DFT results

1. V2Ag3 (I4/mmm): r2SCAN volume 16 Å³/atom
2. Mg2Zn2S3Se (Pm), uniaxially strained by +1.6% along [010]: PBEsol+D3(BJ) volume 21 Å³/atom
3. Mg-Y-Au-Ga compound MgYAuGa (F-43m), uniaxially strained by -1% along [110]: r2SCAN volume 20 Å³/atom
4. Zr2SiGeO8 (I-4m2), +2% equibiaxial strain in (110): LDA volume 11 Å³/atom